Compound & Space group & Case & Theory & Remark & Result \\
\hline
Rh$_2$NbZr$_2$ & Immm & - & r2SCAN & - & formation energy -0.52 eV/atom \\
Hg$_3$MnSe$_4$ & P$\bar{4}$3m & NM calculation & HSE06 & doubtful: it includes the strain energy of another functional's geometry & energy relative to the ferromagnetic start 4356 meV per Mn atom \\
HfZrTi2Nb4Ge4 & Amm2 & at 16 GPa & vdW-DF2 & - & density of states within about 0.4 eV of the Fermi level 0.501 states/eV per atom \\
MgLa2ZrO6 & R-3 & +0.5% biaxial strain in the (0001) plane & HSE06+BSE & doubtful & binding energy of the lowest direct exciton 0.685 eV; energy of the lowest bright exciton 5.444 eV; onset of strong absorption (10 per μm) 5.511 eV; reflectance at 589 nm 13.37 %; refractive index at 589 nm 2.153 \\
C$_4$H$_9$NO$_4$S & Pc & - & HSE06+D3 & - & calculated band gap 5.45 eV \\
Ga$_4$V$_8$BC$_3$ & R3m & - & PBEsol & - & density of states within about 0.4 eV of the Fermi level 0.520 states/eV per atom \\
Co$_5$Zr & F$\bar{4}$3m & under uniaxial strain of -2.4% in the [111] direction & EAM (force field) & - & energy relative to the unstrained cell 4.802 meV/atom; uniaxial stress, positive in tension -5.116 GPa \\
VMn2 & Fd-3m & - & PBEsol+SOC & - & calculated band gap 0.00 eV \\